{"compound": "VAu2 on 6H-SiC(000-1)", "method": "r²SCAN", "interfacial energy [J/m2]": 1.29}
{"compound": "film of L12 NbRh₃(111) on rhombohedral MgPSe₃(0001)", "method": "r2SCAN+rVV10", "closest atomic contact across the interface [Å]": 2.24, "interface dipole [eV]": -0.23}
{"compound": "interface of HgMgSe (68.75% Hg) with ZnTe on ZnTe(110)", "method": "HSE06 with spin–orbit coupling", "conduction band lineup (ZnTe measured from Hg₀.₆₈₇₅Mg₀.₃₁₂₅Se) [eV]": 1.775, "valence band lineup (Hg₀.₆₈₇₅Mg₀.₃₁₂₅Se measured from ZnTe) [eV]": -0.505, "calculated band gap of Hg₀.₆₈₇₅Mg₀.₃₁₂₅Se [eV]": 0.719, "calculated band gap of ZnTe [eV]": 1.989}
{"compound": "K(110) coating on TiO2-terminated SrTiO₃(001)", "method": "r2SCAN+rVV10 with HSE06 band edges", "Schottky barrier height for electrons [eV]": -0.11}
{"compound": "O-terminated diamond(100)–TaC interface", "method": "r2SCAN with HSE06 band edges", "remark": "this method failed its lab check", "Schottky barrier height for electrons [eV]": 3.06, "Schottky barrier height for holes [eV]": 2.24}
{"compound": "β-Ga₂O₃(100)–Pt₃In interface", "method": "r2SCAN with HSE06 band edges", "remark": "this method failed its lab check", "Schottky barrier height for electrons [eV]": 0.64, "Schottky barrier height for holes [eV]": 3.55}
{"compound": "film of orthorhombic CoGe₂(110) on hexagonal InN(112̄0)", "method": "r2SCAN+rVV10", "closest atomic contact across the interface [Å]": 1.88, "interface dipole [eV]": 0.08}
{"compound": "Ag(111) on Pb-ended PbTiO3(100) (tetragonal perovskite structure)", "method": "r2SCAN+rVV10", "remark": "this method failed a lab check: a work of adhesion's change between two substrates", "work of separation [J/m2]": 0.66, "adhesion energy W_ad (capped at twice the metal's surface energy) [J/m2]": 0.66, "Young–Dupré contact angle [°]": 118}
{"compound": "Ca(001) on LaScO3(001) (orthorhombic perovskite structure)", "method": "r2SCAN+rVV10", "remark": "this method failed a lab check: a work of adhesion's change between two substrates", "work of separation [J/m2]": 1.17, "adhesion energy W_ad (capped at twice the metal's surface energy) [J/m2]": 1.10, "Young–Dupré contact angle [°]": 0}
{"compound": "Ir(111) coating on La-terminated La₂SiO₅(010)", "method": "r2SCAN+rVV10", "remark": "this method failed a lab check: a work of adhesion's change between two substrates", "work of separation [J/m2]": 1.04, "adhesion energy W_ad (capped at twice the metal's surface energy) [J/m2]": 1.04, "Young–Dupré contact angle [°]": 130}
{"compound": "film of L12 Ni₃Si(100) on tetragonal BaSrTi₂O₆(110) [perovskite (100)]", "method": "r2SCAN+rVV10", "closest atomic contact across the interface [Å]": 1.90, "interface dipole [eV]": 0.60}
{"compound": "CdI2 on BiI3", "method": "r2SCAN+rVV10 with HSE06 band edges", "conduction band lineup (CdI₂ measured from BiI₃) [eV]": 1.095}
{"compound": "orthorhombic LaYO₃(110) on monoclinic NiPS₃(001)", "method": "r2SCAN+rVV10 with HSE06 band edges", "valence band lineup (LaYO₃ measured from NiPS₃) [eV]": 0.95, "conduction band lineup (LaYO₃ measured from NiPS₃) [eV]": 4.31}
{"compound": "interface of β-(Al0.125Ga0.875)2O3 with β-(In0.125Ga0.875)2O3 on β-(In0.125Ga0.875)2O3(010)", "method": "a dielectric-dependent hybrid with spin–orbit coupling", "remark": "this method failed a lab check: barrier for holes", "valence band lineup (β-(Al0.125Ga0.875)2O3 measured from β-(In0.125Ga0.875)2O3) [eV]": 0.104}
{"compound": "Ca(111) coating on YF₃(010)", "method": "r2SCAN+rVV10", "remark": "this method failed its lab check", "work of separation [J/m2]": 0.61, "adhesion energy W_ad (capped at twice the metal's surface energy) [J/m2]": 0.61, "Young–Dupré contact angle [°]": 85}
{"compound": "interface of HgCdS (56.25% Hg) with MgSeTe (6.25% Te) on InP(001)", "method": "HSE06 with spin–orbit coupling", "conduction band lineup (MgSe₀.₉₃₇₅Te₀.₀₆₂₅ measured from Hg₀.₅₆₂₅Cd₀.₄₃₇₅S) [eV]": 1.845, "valence band lineup (Hg₀.₅₆₂₅Cd₀.₄₃₇₅S measured from MgSe₀.₉₃₇₅Te₀.₀₆₂₅) [eV]": 0.295, "calculated band gap of Hg₀.₅₆₂₅Cd₀.₄₃₇₅S [eV]": 1.044, "calculated band gap of MgSe₀.₉₃₇₅Te₀.₀₆₂₅ [eV]": 3.183}